- non-crystalline InGaZnO₄, O atom (bonded to 1 In, 1 Ga and 2 Zn; 2.86 Å from the defect) at interstitial H (charge -1; as a hydroxyl; nearest metals Ga at 2.5 Å, In at 2.6 Å, Zn at 2.8 Å, Zn at 2.9 Å and In at 3.1 Å): DFT-r2SCAN (remark: not checked against measurements; a learned potential made the glass; it may ionize in a larger cell; metals trap two of the electrons, and in HSE06 such forms are almost never as stable as charge +1; without the cell's charged background, about 0.2 eV higher per unit of positive charge; with the core hole its sign may differ) initial-state O 1s binding-energy shift (relative to its element's mean in the defect-free film) -0.24 eV, initial-state O 1s binding-energy shift (relative to the same atom without the defect) -0.15 eV